First-principles data

1. MgPtAl5 (space group No. 123), neutral Mg on the Pt site, 28-atom cell: HISS electronic density of states near the Fermi level (within about 0.4 eV) 0.276 states/eV per atom
2. SrCa2Te3 (space group No. 164): DFT-HSE06 volume 34 Å^3/atom